orthorhombic Ti6S7 (Pmm2)
functional: r²SCAN+rVV10
calculated density: 4.22 g/cc
E_coh per atom: 5.52 eV per atom
DOS(E_F): 0.129 per eV per atom

monoclinic Mg8Mo16O31F (Cm)
functional: r²SCAN+U
calculated density: 5.47 g/cc
signed distance to the hull of all other phases (positive above): 41 meV/atom

NaZr4Al3C5Bi2 (P-6m2)
functional: r²SCAN
calculated density: 6.65 g/cc
signed distance to the hull of all other phases (positive above): 55 meV/atom
E_coh per atom: 5.75 eV per atom
DOS(E_F): 0.31 per eV per atom

tetragonal LiMn14S14I (I-4)
functional: HSE
calculated density: 3.30 g/cc
signed distance to the hull of all other phases (positive above): 39 meV/atom

CdGe11Se12 (Pmc21)
functional: r²SCAN+rVV10
calculated density: 5.36 g/cc
E_coh per atom: 3.53 eV per atom

1T-GeS2 (P-3m1)
functional: r²SCAN+rVV10
calculated density: 3.82 g/cc
signed distance to the hull of all other phases (positive above): 114 meV/atom
E_coh per atom: 3.69 eV per atom
measured: GeS2 (orthorhombic, Fdd2): density = 2.94 g/cm³ (287 K); GeS2 (phase not stated): cohesive energy = 3.63 eV per atom (heats of formation)

orthorhombic Tl2TiO5 (Pnma)
functional: r²SCAN
calculated density: 8.66 g/cc
signed distance to the hull of all other phases (positive above): -11 meV/atom
E_coh per atom: 4.63 eV per atom

TiSi31C32 (P-43m)
functional: r²SCAN+rVV10
calculated density: 3.25 g/cc
signed distance to the hull of all other phases (positive above): 38 meV/atom
E_coh per atom: 6.57 eV per atom

hexagonal TiW17S36 (P-6m2)
functional: vdW-DF3-opt2
calculated density: 7.45 g/cc
signed distance to the hull of all other phases (positive above): 16 meV/atom

tetragonal Ba3ZnO4 (P4/mmm)
functional: r²SCAN
calculated density: 5.93 g/cc
signed distance to the hull of all other phases (positive above): 58 meV/atom
E_coh per atom: 4.84 eV per atom

tetragonal Zn3Al2As4 (P-42m)
functional: r²SCAN+rVV10
calculated density: 4.84 g/cc
signed distance to the hull of all other phases (positive above): 99 meV/atom
E_coh per atom: 3.04 eV per atom
DOS(E_F): 0.06 per eV per atom

triclinic LiMg3InTe5 (P1)
functional: r²SCAN+rVV10
calculated density: 4.17 g/cc
signed distance to the hull of all other phases (positive above): 9 meV/atom
E_coh per atom: 3.13 eV per atom

L21 Co2HfAl
functional: r²SCAN
calculated density: 9.83 g/cc
signed distance to the hull of all other phases (positive above): -82 meV/atom
E_coh per atom: 5.42 eV per atom
DOS(E_F): 0.23 per eV per atom

monoclinic Y23AgAl8O48 (Pm)
functional: r²SCAN
calculated density: 4.97 g/cc
signed distance to the hull of all other phases (positive above): 35 meV/atom
E_coh per atom: 6.89 eV per atom

Pr4N2F (R-3m)
functional: GGA-PBEsol
calculated density: 7.12 g/cc
signed distance to the hull of all other phases (positive above): 54 meV/atom
DOS(E_F): 0.58 per eV per atom

monoclinic Cs3Ni2Se4 (P21/m)
functional: r²SCAN
calculated density: 4.56 g/cc
signed distance to the hull of all other phases (positive above): 32 meV/atom
E_coh per atom: 3.27 eV per atom